Simulation summary

Compound; Space group; Functional; Remark; Volume [Å³/atom]
PtCoPb2O6; R-3; DFT (PBEsol); doubtful; 12
ILi4N; P4/nmm, #129; HSE06+D3(BJ); -; 18
BiCl4Li2S2Sb; Amm2, #38; HSE06+D3; -; 22
Ba3ZnS4; R-3c; AM05; -; 29